β-PbO in Pbcm, sheet, 1 layer
functional: rVV10
hole mass (harmonic mean over directions): 1.306 m_e